DFT results

Q: What does HSE give for a two-dimensional structure of Mo₂VSe₆ (Cm) (1 layer)?
A: The E_vac − E_CBM is 5.1 eV.

Task: estimate the DFT-LDA result for a two-dimensional structure of Pt₂S₃Se (C2/m) (1 layer).
Answer: E_vac − E_CBM 4.8 eV

Q: What does SCAN give for a (010)-oriented surface of Sr₂CaP₄ (Fdd2) (8.6 Å film)?
A: The E_vac − E_CBM is 2.0 eV.

Q: What does GGA-PBEsol give for a (100)-oriented surface of Li₂ZrO₃ (Cmmm) (6.3 Å film)?
A: The E_vac − E_CBM is 2.7 eV.

Q: What does GGA-PBEsol give for a (101)-oriented surface of Tl₂SeI₄ (I4/mmm) (11.7 Å film)?
A: The E_vac − E_CBM is 4.0 eV.

Q: What does r²SCAN give for a (112̄0)-oriented surface of K₃Na₃Bi₂ (P3m1) (8.4 Å film)?
A: The E_vac − E_CBM is 2.5 eV.

Q: What does vdW-DF3-opt1 give for a (010)-oriented film of MgHgS₂ (about 9 Å thick (on the ordered crystal's own axes), with Pb for the outermost Hg)?
A: The E_vac − E_CBM is 5.0 eV.

Q: What does DFT-LDA give for a two-dimensional structure of Mo₂STe₃ (C2/m) (3 layers) (remark: doubtful)?
A: The E_vac − E_CBM is 4.5 eV.

Q: What does HSE give for a (112̄0)-oriented surface of La₂CoNiO₆ (R3̄) (5.4 Å film) (remark: doubtful)?
A: The E_vac − E_CBM is 5.6 eV.

Task: estimate the HSE result for a (001)-oriented surface of La₃NPSb (P2₁/m) (9.2 Å film).
Answer: E_vac − E_CBM 2.5 eV

Q: What does r2SCAN-L give for a sheet of Cu2CrS4 (I-42m) (3 layers)?
A: The E_vac − E_CBM is 5.1 eV.

Task: estimate the GGA-PBEsol result for the (001) surface of CdSe (P42/mnm) (10.8 Å film).
Answer: E_vac − E_CBM 4.4 eV
When CdSe (wurtzite, P63mc) is measured, the electron affinity is 4.95 eV (300 K).